- FH2MgRb (space group P4/mmm), neutral Mg monovacancy (V_Mg), supercell size: 40 atoms: r2SCAN net spin magnetisation per cell 2 Bohr magnetons, maximum site-projected spin moment 0.220 Bohr magnetons
- yttrium vanadium oxide (YVO4) (space group C2/c), Pb-on-vanadium substitution (Pb_V), substitution level 1/4: PBEsol (remark: doubtful: it relaxed to a cell whose proportions differ from the given one's by over 8%) net spin magnetisation per cell 1 Bohr magnetons, maximum site-projected spin moment 0.115 Bohr magnetons
- rutile O2Sn, Zn-on-Sn substitution (Zn_Sn), substitution level 1/8: LDA+U (remark: doubtful: a missing or small moment may come from starting with too little spin, or none) net spin magnetisation per cell 0.000 Bohr magnetons, maximum site-projected spin moment 0.000 Bohr magnetons
- CdGa2SnAs4 (space group I-42m), Bi substituting for Sn, 1 in 5: r2SCAN+rVV10 (remark: doubtful) net spin magnetisation per cell 0.250 Bohr magnetons, maximum site-projected spin moment 0.032 Bohr magnetons
- chromium indium selenide (CrIn2Se4) (space group Imma), neutral Cr antisite on the In site (Cr_In) (6-fold site), supercell size: 28 atoms: HSE12s net spin magnetisation per cell 18.49 Bohr magnetons, maximum site-projected spin moment 3.652 Bohr magnetons
- yttrium iodide (YI3), Hf-on-Y substitution (Hf_Y) in a sheet, substitution level 1/8: vdW-DF-cx net spin magnetisation per cell 1 Bohr magnetons, maximum site-projected spin moment 0.690 Bohr magnetons
- purpurite (MnO4P), Ti-on-Mn substitution (Ti_Mn), 12.5% Ti doping: r2SCAN (remark: not the ground state) net spin magnetisation per cell 29 Bohr magnetons, maximum site-projected spin moment 3.768 Bohr magnetons
- Hf2Zr2S7Se (space group P3m1), Br substituting for S (site 1 of 7), 1 in 28: r2SCAN+D3(BJ) (remark: doubtful) net spin magnetisation per cell 0.335 Bohr magnetons, maximum site-projected spin moment 0.059 Bohr magnetons
- LiScRhSb (space group F-43m), neutral Sb vacancy, 64-atom cell: r2SCAN (remark: doubtful: the moment doesn't fit the electron count, so bands are partly filled on this k-mesh) net spin magnetisation per cell 3.25 Bohr magnetons, maximum site-projected spin moment 0.130 Bohr magnetons
- CHgN2 (space group P21/c), Au-on-Hg substitution (Au_Hg), substitution level 1/8: rVV10 (remark: doubtful) net spin magnetisation per cell 0.332 Bohr magnetons, maximum site-projected spin moment 0.044 Bohr magnetons
- chalcopyrite CuInS2 (space group I-42d), Ti-on-Cu substitution (Ti_Cu), 25% Ti doping: rMS-RPBEl (remark: doubtful: the moment doesn't fit the electron count, so bands are partly filled on this k-mesh) net spin magnetisation per cell 2.293 Bohr magnetons, maximum site-projected spin moment 1.456 Bohr magnetons
- barium titanium oxide (BaTi5O11) (space group P21/c), neutral Ba monovacancy (V_Ba), supercell size: 68 atoms: LDA (remark: doubtful: a missing or small moment may come from starting with too little spin, or none) net spin magnetisation per cell 0.000 Bohr magnetons, maximum site-projected spin moment 0.000 Bohr magnetons
- In3P2As (space group P63mc), neutral P vacancy (site 1 of 2), 36-atom cell: SCAN0 (remark: doubtful) net spin magnetisation per cell 0.500 Bohr magnetons, maximum site-projected spin moment 0.062 Bohr magnetons
- ordered Sc0.75In0.125Al0.125N (space group P-42m), neutral Sc monovacancy (V_Sc) (site 2 of 3), supercell size: 32 atoms: vdW-DF-cx (remark: doubtful: the moment doesn't fit the electron count, so bands are partly filled on this k-mesh) net spin magnetisation per cell 0.778 Bohr magnetons, maximum site-projected spin moment 0.145 Bohr magnetons
- BiNiF6 (space group R-3), Cd substituting for Ni, 1 in 4: r2SCAN (remark: doubtful: the cells may differ in a second way, such as a distortion that only some of them made, so their differences needn't come from the stated change) net spin magnetisation per cell 2 Bohr magnetons, maximum site-projected spin moment 0.867 Bohr magnetons
- HfTaMn2 intermetallic (space group P4/mmm), Sc-on-Hf substitution (Sc_Hf), substitution level 1/8: r2SCAN (remark: doubtful) net spin magnetisation per cell 5.162 Bohr magnetons
- BC4CuN4 (space group P-43m), Hg-on-Cu substitution (Hg_Cu), substitution level 1/4: PBEsol+SOC net spin magnetisation per cell 1 Bohr magnetons, maximum site-projected spin moment 0.451 Bohr magnetons, magnitude of the largest atomic orbital magnetic moment 0.000 Bohr magnetons
- SrCuF4 (space group I4/mcm), Mn substituting for Cu, 1 in 4: r2SCAN net spin magnetisation per cell 7.979 Bohr magnetons, maximum site-projected spin moment 4.348 Bohr magnetons
- FrRbSb3 (space group Fmmm), Si substituting for Sb (site 1 of 2), 1 in 18: HSE06 (remark: doubtful) net spin magnetisation per cell 1 Bohr magnetons
- orthorhombic O3SrZr (space group Pnma), In-on-Zr substitution (In_Zr), substitution level 1/8: r2SCAN net spin magnetisation per cell 1 Bohr magnetons, maximum site-projected spin moment 0.122 Bohr magnetons
- MnAu4Al2 (space group I4/mmm), neutral Al vacancy, 28-atom cell: r2SCAN (remark: doubtful) net spin magnetisation per cell 0.242 Bohr magnetons
- NpAl3 intermetallic (space group Pm-3m), Zr-on-Np substitution (Zr_Np), substitution level 1/8: optPBE-vdW (remark: doubtful: the moment doesn't fit the electron count, so bands are partly filled on this k-mesh) net spin magnetisation per cell 4.771 Bohr magnetons, maximum site-projected spin moment 3.809 Bohr magnetons
- BaWN3 (space group P1), C substituting for N (site 6 of 6), 16.7% C: optB86b-vdW (remark: doubtful: the moment doesn't fit the electron count, so bands are partly filled on this k-mesh) net spin magnetisation per cell 0.862 Bohr magnetons, maximum site-projected spin moment 0.120 Bohr magnetons
- Nb2O5 (space group P-1), Ge substituting for Nb, 1 in 8: LDA net spin magnetisation per cell 1 Bohr magnetons, maximum site-projected spin moment 0.711 Bohr magnetons
- AsNbO5 (space group P4/n), Hf-on-Nb substitution (Hf_Nb), substitution level 1/4: r2SCAN net spin magnetisation per cell 1 Bohr magnetons, maximum site-projected spin moment 0.646 Bohr magnetons
- AsP3, Pb-on-As substitution (Pb_As) in a sheet, substitution level 1/12: PBEsol net spin magnetisation per cell 1 Bohr magnetons, maximum site-projected spin moment 0.123 Bohr magnetons
- calcium gallium oxide (CaGa2O4) (space group Fd-3m), neutral Ca monovacancy (V_Ca), supercell size: 28 atoms: LDA net spin magnetisation per cell 2 Bohr magnetons, maximum site-projected spin moment 0.480 Bohr magnetons
- Ni5GaBi (space group P4/mmm), neutral Ni-on-Ga antisite, 28-atom cell: r2SCAN (remark: doubtful) net spin magnetisation per cell 4.327 Bohr magnetons
- barium nickel oxide (Ba3NiO4) (space group R-3c), Cd-on-Ni substitution (Cd_Ni), substitution level 1/4: BLYP net spin magnetisation per cell 6 Bohr magnetons, maximum site-projected spin moment 1.262 Bohr magnetons
- Al7As5Sb2 (space group R3m), Ge substituting for Al (site 7 of 7), 1 in 21: PBEsol (remark: doubtful) net spin magnetisation per cell 0.244 Bohr magnetons, maximum site-projected spin moment 0.033 Bohr magnetons
- Cs3GeF7 (space group P4/mbm), Sb substituting for Ge, 1 in 4: r2SCAN net spin magnetisation per cell 1 Bohr magnetons, maximum site-projected spin moment 0.227 Bohr magnetons
- alpha-Na2O4U, Mg-on-Na substitution (Mg_Na), substitution level 1/8: r2SCAN net spin magnetisation per cell 1 Bohr magnetons, maximum site-projected spin moment 0.225 Bohr magnetons